DFT results

[hybrid DFT (HSE06)] α-GeTe: calculated energy gap = 0.72 eV [expt.: optical gap = 0.8 eV (crystalline, approximate absorption edge, probably Burstein-shifted above the true gap)]
[r2SCAN+rVV10] CrTiO5(100) surface [P4/n, #85], no spin: surface energy per unit area = 0.66 J/m²
[DFT (r2SCAN)] CsInMo2O8 [P-3m1, #164]: net magnetic moment μ = 0.00 Bohr magnetons per atom
[r2SCAN+rVV10] YLF (LiYF4): density = 4.05 g/cm³, E_hull (compound itself excluded from the hull) = 1 meV per atom, atomisation energy per atom = 5.68 eV atom⁻¹ [expt.: density = 3.99 g/cm³ (tetragonal, single crystal, undoped)]